First-principles data

Nb2Ni3Si in R-3m; AM05; electronic density of states near the Fermi level (within about 0.4 eV) 1.228 states/eV per atom
Hf2Rh2In in P4/mbm; DFT (PBEsol) (remark: doubtful); electronic density of states near the Fermi level (within about 0.2 eV) 0.591 states/eV per atom